DFT results

| formula | case | method | remark | ΔBE(Zn 2p) relative to the Zn mean in the defect-free film [eV] |
|---|---|---|---|---|
| amorphous InGaZnO4 (cooled at 270 K/ps) | Zn atom (neighbours O at 1.91, 1.96, 1.99 and 2.03 Å; nearest metal Zn at 2.91 Å), defect-free, quenched sample 2 | r2SCAN ΔSCF | not checked against measurements; a learned potential made the glass | -0.02 |